Computed values

CuCo$_2$Ge$_2$ [No. 51], +0.8% biaxial strain parallel to (100)
functional: GGA-PBE
magnetization M: 0.11 μB per atom

HfZr2TiO8 [I-42m]
functional: GGA-PBE
theoretical direct gap E$_g$,dir: 3.473 eV

Sn2Al [I4/mmm], -4.5% uniaxial strain along [110]
functional: GGA-PBEsol
electronic density of states near the Fermi level (within about 0.2 eV): 0.506 states/eV per atom

K$_2$MgH$_4$ [No. 139]
functional: GGA-PBEsol
static ε$_r$: 7.7

InS, sheet, on the lattice of InSe
functional: GGA-PBE
theoretical bandgap: 1.03 eV

Mg3CdZn2O6 [Cm], +1% biaxial strain in the (001) plane
functional: GGA-PBEsol
average volume per atom: 12.8 Å³ per atom

ordered Ta$_{0.5}$Nb$_{0.5}$Mo [No. 10]
functional: SevenNet-l3i5 (machine-learned potential)
bulk modulus B$_0$: 222 GPa

SnSi6C7 [R3m]
functional: r²SCAN
electron effective mass m*: 0.44 mₑ

MoAlB MAB phase [Cmcm], at 10 GPa
functional: GGA-PBEsol
electronic density of states near the Fermi level (within about 0.2 eV): 0.228 states/eV per atom

SiGe [Cc], -3% biaxial strain in the (010) plane
functional: GFN1-xTB (tight binding)
energy relative to the unstrained structure: 19.73 meV/atom
direction-averaged in-plane stress σ$_{ip}$ (positive for tension): -4.486 GPa

monoclinic NbTe$_2$ [No. 12], +0.8% biaxial strain parallel to (001)
functional: r2SCAN+rVV10
electronic density of states near the Fermi level (within about 0.2 eV): 0.394 states/eV per atom

ZnSiCS [P3m1], on the lattice of CdSiCS
functional: MACE-MPA-0 (machine-learned potential)
lowest optical phonon frequency at Γ (imaginary shown as negative): 112.0 cm⁻¹